La$_{4}$AgAu$_{3}$ [#25]; r2SCAN meta-GGA; La 5d PDOS at E$_{F}$ (states/eV/La atom): 0.85; La 4f PDOS at E$_{F}$ (states/eV/La atom): 0.10; Ag 4d PDOS at E$_{F}$ (states/eV/Ag atom): 0.033; Au 5d PDOS at E$_{F}$ (states/eV/Au atom): 0.043
LaNbRuGe$_{2}$ [#119]; r2SCAN meta-GGA; La 5d PDOS at E$_{F}$ (states/eV/La atom): 0.38; La 4f PDOS at E$_{F}$ (states/eV/La atom): 0.13; Nb 4d PDOS at E$_{F}$ (states/eV/Nb atom): 1.29; Ru 4d PDOS at E$_{F}$ (states/eV/Ru atom): 0.95; Ge 4s PDOS at E$_{F}$ (states/eV/Ge atom): 0.017; Ge 4p PDOS at E$_{F}$ (states/eV/Ge atom): 0.18
Mg2Pd3Zn6 [P-1]; r2SCAN meta-GGA; Pd 4d PDOS at E$_{F}$ (states/eV/Pd atom): 0.11; Zn 3d PDOS at E$_{F}$ (states/eV/Zn atom): 0.005
Ca$_{5}$Pd [#51]; r2SCAN meta-GGA; Ca 3d PDOS at E$_{F}$ (states/eV/Ca atom): 0.59; Pd 4d PDOS at E$_{F}$ (states/eV/Pd atom): 0.081
SrLa2Rh2 [C2/m]; r2SCAN meta-GGA; Sr 4d PDOS at E$_{F}$ (states/eV/Sr atom): 0.49; La 5d PDOS at E$_{F}$ (states/eV/La atom): 0.69; La 4f PDOS at E$_{F}$ (states/eV/La atom): 0.049; Rh 4d PDOS at E$_{F}$ (states/eV/Rh atom): 0.17
Rh$_{2}$MnGe [#123]; r2SCAN meta-GGA; Rh 4d PDOS at E$_{F}$ (states/eV/Rh atom): 0.39; Mn 3d PDOS at E$_{F}$ (states/eV/Mn atom): 0.19; Ge 4s PDOS at E$_{F}$ (states/eV/Ge atom): 0.11; Ge 4p PDOS at E$_{F}$ (states/eV/Ge atom): 0.14
ThIrGa [P-62m]; r2SCAN meta-GGA; Th 6d PDOS at E$_{F}$ (states/eV/Th atom): 0.58; Th 5f PDOS at E$_{F}$ (states/eV/Th atom): 0.25; Ir 5d PDOS at E$_{F}$ (states/eV/Ir atom): 0.27; Ga 4s PDOS at E$_{F}$ (states/eV/Ga atom): 0.042; Ga 4p PDOS at E$_{F}$ (states/eV/Ga atom): 0.44
Sc$_{6}$NiSe$_{2}$ [#189]; r2SCAN meta-GGA; Sc 3d PDOS at E$_{F}$ (states/eV/Sc atom): 1.25; Ni 3d PDOS at E$_{F}$ (states/eV/Ni atom): 0.51; Se 4p PDOS at E$_{F}$ (states/eV/Se atom): 0.044
Pd$_{2}$In [#12]; r2SCAN meta-GGA; Pd 4d PDOS at E$_{F}$ (states/eV/Pd atom): 0.18; In 5s PDOS at E$_{F}$ (states/eV/In atom): 0.055; In 5p PDOS at E$_{F}$ (states/eV/In atom): 0.28
Hf5PdSb3 [P63/mcm]; r2SCAN meta-GGA; Hf 5d PDOS at E$_{F}$ (states/eV/Hf atom): 0.86; Pd 4d PDOS at E$_{F}$ (states/eV/Pd atom): 0.11; Sb 5s PDOS at E$_{F}$ (states/eV/Sb atom): 0.015; Sb 5p PDOS at E$_{F}$ (states/eV/Sb atom): 0.087
Ba2F5 [Ibam]; r2SCAN meta-GGA; Ba 5d PDOS at E$_{F}$ (states/eV/Ba atom): 0.003; F 2p PDOS at E$_{F}$ (states/eV/F atom): 0.18
Nb$_{2}$Rh$_{3}$Pd$_{3}$ [#47]; r2SCAN meta-GGA; Nb 4d PDOS at E$_{F}$ (states/eV/Nb atom): 0.23; Rh 4d PDOS at E$_{F}$ (states/eV/Rh atom): 0.61; Pd 4d PDOS at E$_{F}$ (states/eV/Pd atom): 0.39
V$_{6}$SnSi [#200]; r2SCAN meta-GGA; V 3d PDOS at E$_{F}$ (states/eV/V atom): 1.23; Sn 5s PDOS at E$_{F}$ (states/eV/Sn atom): 0.015; Sn 5p PDOS at E$_{F}$ (states/eV/Sn atom): 0.21; Si 3p PDOS at E$_{F}$ (states/eV/Si atom): 0.16
NiGa$_{3}$ [#63]; r2SCAN meta-GGA; Ni 3d PDOS at E$_{F}$ (states/eV/Ni atom): 0.25; Ga 4s PDOS at E$_{F}$ (states/eV/Ga atom): 0.054; Ga 4p PDOS at E$_{F}$ (states/eV/Ga atom): 0.18
CoAl$_{5}$ [#140]; r2SCAN meta-GGA; Co 3d PDOS at E$_{F}$ (states/eV/Co atom): 0.26; Al 3p PDOS at E$_{F}$ (states/eV/Al atom): 0.17
MnCu$_{2}$Zn [#225]; r2SCAN meta-GGA; Mn 3d PDOS at E$_{F}$ (states/eV/Mn atom): 0.59; Cu 3d PDOS at E$_{F}$ (states/eV/Cu atom): 0.098; Zn 3d PDOS at E$_{F}$ (states/eV/Zn atom): 0.009
HfTiRh [P4/mmm]; r2SCAN meta-GGA; Hf 5d PDOS at E$_{F}$ (states/eV/Hf atom): 0.47; Ti 3d PDOS at E$_{F}$ (states/eV/Ti atom): 0.57; Rh 4d PDOS at E$_{F}$ (states/eV/Rh atom): 0.46
Sc$_{3}$Pd [#62]; r2SCAN meta-GGA; Sc 3d PDOS at E$_{F}$ (states/eV/Sc atom): 1.21; Pd 4d PDOS at E$_{F}$ (states/eV/Pd atom): 0.15
SrAg$_{9}$Bi$_{2}$ [#166]; r2SCAN meta-GGA; Sr 4d PDOS at E$_{F}$ (states/eV/Sr atom): 0.50; Ag 4d PDOS at E$_{F}$ (states/eV/Ag atom): 0.054; Bi 6s PDOS at E$_{F}$ (states/eV/Bi atom): 0.041; Bi 6p PDOS at E$_{F}$ (states/eV/Bi atom): 0.86
La6Ir3Ge [P21/m]; r2SCAN meta-GGA; La 5d PDOS at E$_{F}$ (states/eV/La atom): 0.66; La 4f PDOS at E$_{F}$ (states/eV/La atom): 0.063; Ir 5d PDOS at E$_{F}$ (states/eV/Ir atom): 0.098; Ge 4s PDOS at E$_{F}$ (states/eV/Ge atom): 0.010; Ge 4p PDOS at E$_{F}$ (states/eV/Ge atom): 0.31
Ta$_{5}$S$_{8}$ [#194]; r2SCAN meta-GGA; Ta 5d PDOS at E$_{F}$ (states/eV/Ta atom): 0.74; S 3p PDOS at E$_{F}$ (states/eV/S atom): 0.077
Mg$_{3}$Pd$_{2}$Ga [#123]; r2SCAN meta-GGA; Pd 4d PDOS at E$_{F}$ (states/eV/Pd atom): 0.16; Ga 4s PDOS at E$_{F}$ (states/eV/Ga atom): 0.10; Ga 4p PDOS at E$_{F}$ (states/eV/Ga atom): 0.43
TaRhPd$_{2}$ [#123]; r2SCAN meta-GGA; Ta 5d PDOS at E$_{F}$ (states/eV/Ta atom): 0.31; Rh 4d PDOS at E$_{F}$ (states/eV/Rh atom): 0.075; Pd 4d PDOS at E$_{F}$ (states/eV/Pd atom): 0.049
Sr3Ta4O12 [Im-3]; r2SCAN meta-GGA; Sr 4d PDOS at E$_{F}$ (states/eV/Sr atom): 0.033; Ta 5d PDOS at E$_{F}$ (states/eV/Ta atom): 0.74; O 2p PDOS at E$_{F}$ (states/eV/O atom): 0.029